Calculations on trigonal ScY$_{2}$LuO$_{6}$ (P3m1, #156) with SCAN+rVV10 yield a hole mass (harmonic mean over directions) of 0.978 m_e.
Calculations on monoclinic Na$_{2}$SnCd$_{2}$Te$_{4}$ (C2/m, #12) with EV93 (remark: doubtful) yield a hole mass (harmonic mean over directions) of 0.511 m_e.
Calculations on orthorhombic Cs$_{2}$SnP$_{2}$ (Ibam, #72) with PBEsol yield a hole mass (harmonic mean over directions) of 0.980 m_e, a shear modulus (Hill average) of 6.77 GPa, a Young's modulus (Hill average) of 18.20 GPa, a Poisson's ratio (Hill average) of 0.344 and a longitudinal speed of sound in a polycrystal of 2.637 km/s.
Calculations on In2Al3P4As (R3m) with LDA yield a hole mass (harmonic mean over directions) of 0.244 m_e.
With PBEsol, we obtain for rhombohedral TlLaSTe (R3m, #160) a hole mass (harmonic mean over directions) of 0.308 m_e, a shear modulus (Hill average) of 17.80 GPa, a Young's modulus (Hill average) of 45.59 GPa, an elastic constant C11 of 65.11 GPa and an elastic constant C12 of 22.36 GPa.
Calculations on trigonal NaMgCuF$_{6}$ (P312, #149) with vdW-DF-C09 (remark: doubtful) yield a hole mass (harmonic mean over directions) of 6.494 m_e.
With r²SCAN, we obtain for Mg3CdZn2Se6 (P3m1) a hole mass (harmonic mean over directions) of 0.503 m_e.
Calculations on orthorhombic Li$_{2}$SnSSe$_{2}$ (Imm2, #44) with MS0 yield a hole mass (harmonic mean over directions) of 0.991 m_e.
Calculations on CuGa3As2Se2 (P-4m2) with r²SCAN yield a hole mass (harmonic mean over directions) of 0.134 m_e.
With LAK, we obtain for tetragonal ordered Cs$_{0.5}$Rb$_{0.5}$SrBi (P4mm, #99) a hole mass (harmonic mean over directions) of 0.878 m_e.
Calculations on monoclinic AlGa$_{2}$SbO$_{7}$ (Cm, #8) with r²SCAN yield a hole mass (harmonic mean over directions) of 3.541 m_e.
With MGGAC, we obtain for cubic ordered Rb$_{1.25}$Li$_{0.75}$O (P-43m, #215) (remark: doubtful) a hole mass (harmonic mean over directions) of 5.388 m_e.
With r²SCAN, we obtain for rhombohedral Ca$_{2}$BiCl (R-3m, #166) a hole mass (harmonic mean over directions) of 0.406 m_e.
Calculations on triclinic ordered BeBr$_{1.5}$I$_{0.25}$Cl$_{0.25}$ (P1, #1) with LDA (remark: doubtful) yield a hole mass (harmonic mean over directions) of 1.144 m_e.
Calculations on rhombohedral ScAuO$_{2}$ (R-3m, #166) with LDA yield a hole mass (harmonic mean over directions) of 0.304 m_e, a shear modulus (Hill average) of 46.27 GPa, a Young's modulus (Hill average) of 127.0 GPa, an elastic constant C11 of 228.1 GPa and an elastic constant C12 of 85.80 GPa.
With LDA, we obtain for tetragonal Rb$_{2}$TiBr$_{4}$Cl$_{2}$ (I4/mmm, #139) (remark: doubtful) a hole mass (harmonic mean over directions) of 1.060 m_e.
With rSCAN, we obtain for tetragonal ordered AlAs$_{0.5}$Sb$_{0.5}$ (I-42d, #122) a hole mass (harmonic mean over directions) of 0.270 m_e.
Calculations on monoclinic La$_{4}$C$_{4}$S$_{3}$O (Cm, #8) with LDA yield a hole mass (harmonic mean over directions) of 2.203 m_e.
Calculations on rhombohedral ordered PbZnS$_{0.5}$Se$_{1.5}$ (R3m, #160) with r2SCAN+rVV10 yield a hole mass (harmonic mean over directions) of 0.556 m_e.
With PBEsol, we obtain for tetragonal Rb$_{5}$KO$_{2}$Te (P4/mmm, #123) (remark: doubtful: the gap is so narrow that the bands may be inverted) a hole mass (harmonic mean over directions) of 1.153 m_e.
Calculations on tetragonal MgPb$_{2}$S$_{2}$Se (I4/mmm, #139) with SCAN yield a hole mass (harmonic mean over directions) of 0.399 m_e.
With r²SCAN, we obtain for K3Ag3BiP (R3m) a hole mass (harmonic mean over directions) of 0.681 m_e, a highest zone-centre vibration of the computed cell of 297.6 cm⁻¹ and an energy of mixing from K3Ag3Bi2 and K3Ag3P2 in the R-3m structure of 15.44 meV/atom.
With BEEF-vdW, we obtain for K6B2As3P (P1) a hole mass (harmonic mean over directions) of 1.079 m_e and an energy of mixing from K3BP2 and K3BAs2 in the C2/c structure of 0.481 meV/atom.
With HSE06, we obtain for monoclinic Gd$_{4}$O$_{4}$SeS (C2/m, #12) a hole mass (harmonic mean over directions) of 0.705 m_e, a shear modulus (Hill average) of 64.13 GPa, a Young's modulus (Hill average) of 162.5 GPa, a highest zone-centre vibration of the computed cell of 505.4 cm⁻¹, a largest spin moment on one atom of 6.940 μB and an energy of mixing from Gd2O2S and Gd2O2Se in the P-3m1 structure of 5.287 meV/atom.
With TASK, we obtain for tetragonal ZnGa$_{2}$HfN$_{4}$ (I-42m, #121) (remark: doubtful) a hole mass (harmonic mean over directions) of 1.326 m_e.
Calculations on TaNb3Co4Ge4 (P-43m) with LDA (remark: doubtful) yield a hole mass (harmonic mean over directions) of 0.569 m_e.
Calculations on trigonal RbMgSbI$_{6}$ (P312, #149) with r2SCAN+D3(BJ)-ATM (remark: doubtful) yield a hole mass (harmonic mean over directions) of 5.288 m_e.
With PBEsol, we obtain for monoclinic Mg$_{2}$La$_{2}$CuAgP$_{4}$ (Cm, #8) a hole mass (harmonic mean over directions) of 0.377 m_e, a shear modulus (Hill average) of 45.38 GPa, a Young's modulus (Hill average) of 114.6 GPa, a highest zone-centre vibration of the computed cell of 352.0 cm⁻¹, an energy of mixing from MgLaCuP2 and MgLaAgP2 in the P3m1 structure of 0.263 meV/atom and a Poisson's ratio (Hill average) of 0.263.
Calculations on orthorhombic SrYAgSe$_{3}$ (Cmcm, #63) with PBEsol yield a hole mass (harmonic mean over directions) of 0.363 m_e, a shear modulus (Hill average) of 15.90 GPa, a Young's modulus (Hill average) of 43.17 GPa, a Poisson's ratio (Hill average) of 0.357 and a longitudinal speed of sound in a polycrystal of 3.496 km/s.
With HISS, we obtain for orthorhombic Ag$_{2}$SnSSe$_{2}$ (Cmc2$_{1}$, #36) (remark: doubtful) a hole mass (harmonic mean over directions) of 1.221 m_e.
Calculations on LiZnAs (P4/nmm) with r²SCAN yield a hole mass (harmonic mean over directions) of 0.285 m_e.
Calculations on monoclinic BaCd$_{3}$Sn$_{2}$O$_{8}$ (Pm, #6) with r2SCAN+D3(BJ) (remark: doubtful) yield a hole mass (harmonic mean over directions) of 2.564 m_e.